DFT results

Compound	Symmetry	System	Theory	Remark	CBM depth below vacuum [eV]
VAlF5(001) surface	Immm, no. 71	11.3 Å film	r²SCAN+D3(BJ)-ATM	-	4.53
YBiO4(001) surface	P2/c, no. 13	5.4 Å film	DFT (LDA)	-	6.10
YSc2In2N5(110) surface	I4/mmm, no. 139	9.3 Å film	DFT-PBEsol	-	3.57
scheelite-type BaMoO4(001) surface	I41/a, no. 88	6.3 Å film	DFT-r2SCAN	-	2.55
Li2BaSiTe4	I-42m	(100) surface, 15.0 Å film	HSEsol	-	4.18
MgSO4	I-4	(100) surface, 5.2 Å film	DFT-HSE06	-	2.12
HgZn4SeTe4(11-20) surface	R3m, no. 160	8.6 Å film	DFT-HSE06	-	3.54
SrBiO3(11-20) surface	R-3, no. 148	6.1 Å film	DFT-r2SCAN	-	4.16
Li2HgHF6(100) surface	C2/m, no. 12	11.2 Å film	DFT-HSE06	-	8.13
BaGaAlTe4	-	(100) film, about 8 Å thick (on the ordered crystal's own axes)	PBEsol+D3	-	3.72
K2OsO2Cl4	I4/mmm	(101) surface, 5.4 Å film	DFT-HSE06	-	3.83
BiAlTe3(010) surface	P21/m, no. 11	8.3 Å film	DFT-PBEsol	-	4.20
YHBrI	P-3m1, no. 164	atomically thin sheet, 1 layer	rVV10	doubtful	2.85
SrO2(100) surface	Cmcm, no. 63	5.2 Å film	DFT-PBEsol	-	1.47
InGaPSb(010) surface	Cm, no. 8	6.3 Å film	DFT-r2SCAN	-	4.62
In2GaAlTe4(100) surface	I-42m, no. 121	16.6 Å film	DFT (LDA)	doubtful: the cells may differ in a second way, such as a distortion that only some of them made, so their differences needn't come from the stated change	5.03
Ga3NP2(100) surface	I-4m2, no. 119	3.6 Å film	DFT-PBEsol	-	4.10
Ca3TaN3(001) surface	Cmcm, no. 63	7.6 Å film	HISS	-	2.85
CdZn3S4(010) surface	Cm, no. 8	3.9 Å film	DFT (LDA)	-	3.52
K2CuIrH6(11-20) surface	P-3m1, no. 164	11.3 Å film	vdW-DF3-opt1	-	2.16
ZrTiS4	P2/m, no. 10	atomically thin sheet, 1 layer	DFT (LDA)	-	5.95
Tl2CO3(001) surface	C2/m, no. 12	12.8 Å film	r²SCAN+rVV10	-	2.72
Ag2HfCl6	-	Pb_Ag in a sheet, 1 in 8	DFT-HSE06	-	3.67
MgCd2HgTe4	-	(11-20) film, about 9 Å thick	HSEsol	-	3.73